Calculated properties

According to r2SCAN+rVV10, a sheet of Mo2S3Te has a calculated smallest direct gap of 1.586 eV.